At the r²SCAN+rVV10 level, the etch step *Zr + *OH + HBr(g) → *Zr-Br + H2O(g) (HBr turning OH into H2O; once the site has reacted with 1 HBr) on bare (001) surface of monoclinic ZrO2 (lateral cell size: 1.07 nm²) (remark: not checked against measurements; other bonds change too; the surface is metastable, as it has a lower form) shows an E_rxn (non-interacting products minus non-interacting reactants) of -0.12 eV, an energy of the adsorbed products relative to the separated reactants of -1.48 eV and an energy required to desorb the volatile reaction product of 1.36 eV.
According to r²SCAN+rVV10, the band of the scissor of SiH2 bonded to Cl and Ge (one mode per cell) at the reacting site before the step SiH2Cl* → SiH* + HCl(g) (at two bonded surface atoms (Ge-SiH2Cl and Ge-H)) on otherwise H-passivated (110) surface of Si (slab model with a cell area of 1.3 nm²) (remark: not checked against measurements) has an IR band intensity per simulation cell (electric field along the surface normal) of 4.2 km/mol.
According to r²SCAN + T-matrix, strontium at the indium position (Sr_In) in indium(III) phosphide (in the q = -1 charge state) (remark: not checked against measurements; the defect's scattering is probably a little low; a charged defect's resonance can depend on the cell's size) has a f_res,min from the phonon scattering phase shifts, sharp or broad resonance of 1.3 THz.
At the r²SCAN+rVV10//rev-vdW-DF2 level, the step c-[CH(O)CHCH2CH2CHCH](ad) → chd(ad) + O(ad) on the (100) facet of Rh (chd: 1,3-cyclohexadiene) (remark: not checked against measurements) shows a surface reaction energy ΔE, each adsorbate in its own cell of -0.70 eV.
At the HSE06 level, the vacancy–lithium complex (v_O–Li_Be) in α-beryllia (charge-state-specific ground-state geometry) (remark: not checked against measurements) shows an ε(0/-1) − E_VBM at ΔV/V = -1.5% (hydrostatic) of 4.909 eV, an ε(0/-1) − E_VBM at ΔV/V = +1.5% (hydrostatic) of 4.990 eV, a defect level E(0/-1) − E_v, (001) biaxial strain of -2% of 4.872 eV, a defect level E(0/-1) − E_v, (001) biaxial strain of +2% of 4.923 eV, a CTL (0/-1) from the valence band edge at -1% strain, [100] uniaxial loading, most favourable orientation of 4.936 eV and a CTL (0/-1) from the valence band edge at +1% strain, [100] uniaxial loading, most favourable orientation of 4.950 eV.
At the r²SCAN+rVV10 level, Co(0001)-supported Zn3 cluster (lowest-energy isomer identified, without surface reaction) (remark: this method missed its lab check; a much lower form may have been missed) shows a binding energy per atom relative to isolated adatoms (positive = bound) of 0.04 eV, an adatom detachment energy (one atom, final state an isolated adatom) of 0.13 eV, a formation energy per metal atom (reference: bulk metal) of -0.11 eV and an E_b/n relative to isolated gas-phase atoms (positive = bound) of 1.80 eV.
At the HSE06 level, the boron–aluminum complex (B_C–Al_Si) in 4H-silicon carbide (4H polytype, charge -1, spin 1/2, on the hexagonal site of Si and the quasi-cubic site of C, about Cs symmetry, nucleus: B with 3 Si at 1.91 Å and 1 Al at 2.12 Å, part of the defect and with the most spin) (remark: in a test radical the isotropic part was over 25% off the all-electron value) shows an isotropic hyperfine parameter a for ¹¹B of 19.8 MHz and a ¹¹B anisotropic hyperfine constant b (A∥ = a + 2b) of 31.1 MHz.
At the rev-vdW-DF2 with HSE06 band edges level, a zinc interstitial defect (Zn_i) in Bi3SbTe6 [R-3m] (ordered alloy, elemental reference states for all atomic chemical potentials) (remark: a lower state may be missing; not checked against measurements) shows a defect formation energy E^f for a mid-gap Fermi level of 0.23 eV and an energetically most favorable charge state, Fermi level halfway between VBM and CBM of 2 e.